First-principles data

Compound	System	Functional	Remark	Result
the reaction CH3CH2CH* → CH3CH2C* + H* on Si-terminated Mo5Si3(110)	-	harmonic transition-state theory on RPBE//rev-vdW-DF2	-	log10 of the rate constant of the forward reaction in s⁻¹ at 200 °C 7.4; log10 of the rate constant of the forward reaction in s⁻¹ at 300 °C 8.4; log10 of the rate constant of the forward reaction in s⁻¹ at 400 °C 9.1; log10 of the reverse reaction rate per site in s⁻¹ at unit coverages and 300 °C 6.4
surface reaction CH₂CH_ads → CH₂C_ads + H_ads on single-crystal Ir(100)	-	harmonic transition-state theory on rev-vdW-DF2	this method missed its lab check on barriers	log10 of the rate constant of the forward reaction in s⁻¹ at 200 °C 5.7; log10 of the rate constant of the forward reaction in s⁻¹ at 300 °C 7.1; log10 of the rate constant of the forward reaction in s⁻¹ at 400 °C 8.1; log10 of the reverse reaction rate per site in s⁻¹ at unit coverages and 300 °C 4.5
the reaction Ni(CH2CHCH2)(Cp)* → Ni(cyclo[CCHCHCHCH])(CH2CHCH2)* + H* on Ni/Si-terminated NiSi(111) precovered with 1.9 (Cp) per nm²	1.54 nm² cell	harmonic transition-state theory on RPBE//rev-vdW-DF2	may be too fast, as any rise to the separated fragments isn't counted	log10 of the rate constant of the forward reaction in s⁻¹ at 200 °C 1.1; log10 of the rate constant of the forward reaction in s⁻¹ at 300 °C 3.3; log10 of the rate constant of the forward reaction in s⁻¹ at 400 °C 4.9; common logarithm of the reaction probability per surface collision from the gas phase at 300 °C, layer blocking not included -14.2
CHNHC* dissociation to CHNC* + H* on the CoSi₂(110) surface exposing both Co and Si	-	harmonic transition-state theory on RPBE//rev-vdW-DF2	-	log10 of the rate constant of the forward reaction in s⁻¹ at 200 °C 7.9; log10 of the rate constant of the forward reaction in s⁻¹ at 300 °C 8.8; log10 of the rate constant of the forward reaction in s⁻¹ at 400 °C 9.5; log10 of the reverse reaction rate per site in s⁻¹ at unit coverages and 300 °C 9.5
the reaction Cu(CH3)* → Cu* + CH3* on Al/Cu-terminated θ-CuAl2(101)	-	harmonic transition-state theory on optB88-vdW//rev-vdW-DF2	the same calculation in rev-vdW-DF2 missed its lab check on barriers	log10 of the rate constant of the forward reaction in s⁻¹ at 200 °C 12.8; log10 of the rate constant of the forward reaction in s⁻¹ at 300 °C 12.8; log10 of the rate constant of the forward reaction in s⁻¹ at 400 °C 12.8; log10 of the reverse reaction rate per site in s⁻¹ at unit coverages and 300 °C 9.8
elementary step CH₃OH* → CH₂OH* + H* on Cl-covered Mo(110) with 5.3 preadsorbed Cl atoms per nm²	slab area 1.12 × 10⁻¹⁴ cm² per cell	harmonic transition-state theory on rev-vdW-DF2	this method missed its lab check on clean surfaces' barriers; the barrier may be too high, as the path starts above the reactants' lowest state	log10 of the rate constant of the forward reaction in s⁻¹ at 200 °C 4.1; log10 of the rate constant of the forward reaction in s⁻¹ at 300 °C 5.6; log10 of the rate constant of the forward reaction in s⁻¹ at 400 °C 6.7
the reaction CH3OH* → CH3* + OH* on Rh(211) precovered with 1.7 (MeCp) per nm²	1.78 nm² cell	harmonic transition-state theory on optB88-vdW//rev-vdW-DF2	the same calculation in rev-vdW-DF2 missed its lab check on clean surfaces' barriers; the layer has a lower arrangement that the search missed; a lower path, on which other bonds change too, may exist	log10 of the rate constant of the forward reaction in s⁻¹ at 200 °C -3.3; log10 of the rate constant of the forward reaction in s⁻¹ at 300 °C -0.5; log10 of the rate constant of the forward reaction in s⁻¹ at 400 °C 1.5; log10 of the reverse reaction rate per site in s⁻¹ at unit coverages and 300 °C -9.2; common logarithm of the reaction probability per surface collision from the gas phase at 300 °C, layer blocking not included -9.3
step MoCl₄* + Si* → MoCl₃* + SiCl* on Si-terminated tetragonal MoSi₂(112) at a pre-existing Si coverage of 16.9 per nm²	slab area 1.24 × 10⁻¹⁴ cm² per cell	harmonic transition-state theory on optB88-vdW//rev-vdW-DF2	the same calculation in rev-vdW-DF2 missed its lab check on clean surfaces' barriers; the surface itself rearranges; the layer rearranges into a lower form than its reference; the layer has a lower arrangement that the search missed; may be too fast, as any rise to the separated fragments isn't counted	log10 of the forward rate constant in s⁻¹ at 200 °C, per site at unit coverages 7.2; log10 of the forward rate constant in s⁻¹ at 300 °C, per site at unit coverages 8.3; log10 of the forward rate constant in s⁻¹ at 400 °C, per site at unit coverages 9.0